Calculated properties

| Crystal | System | Functional | Remark | ¹⁷O QCC (C_Q) [MHz] |
|---|---|---|---|---|
| InGaZnO$_4$ with an amorphous structure | O atom (bonded to 2 Ga and 1 Zn; 3.31 Å from the defect) at interstitial H (charge +1; as a hydroxyl; nearest metals Ga at 2.4 Å, Ga at 2.5 Å, In at 2.5 Å, In at 2.6 Å and Zn at 3.3 Å) | LAK on r2SCAN geometries | such values missed their lab check; a learned potential made the glass | 5.17 |